Computed values

With the Boltzmann equation for a metal (r2SCAN, scaled by Ziman's formula, with PBEsol's spin-orbit correction), we obtain for Hf4N [Pm-3m] a Ziman resistivity ρ_e-ph at T = 77 K (r²SCAN plus SOC correction, if any) of 6.34 μΩ cm.
Calculations on Sc2InSn3 intermetallic [I41/amd, tetragonal] with the Boltzmann equation for a metal (r2SCAN, scaled by Ziman's formula, with PBEsol's spin-orbit correction) yield a Ziman resistivity ρ_e-ph at T = 77 K (r²SCAN plus SOC correction, if any) of 4.15 μΩ cm.
Calculations on Y3Hf2N4 (yttrium hafnium nitride) [C2/m, monoclinic] with the Boltzmann equation for a metal (r2SCAN, scaled by Ziman's formula, with PBEsol's spin-orbit correction) yield a Ziman resistivity ρ_e-ph at T = 77 K (r²SCAN plus SOC correction, if any) of 5.87 μΩ cm.
Calculations on Sr3Cu4Sb4 (strontium copper antimonide) [C2/m, monoclinic] with the Boltzmann equation for a metal (r2SCAN, scaled by Ziman's formula, with PBEsol's spin-orbit correction) yield a Ziman resistivity ρ_e-ph at T = 77 K (r²SCAN plus SOC correction, if any) of 10.32 μΩ cm.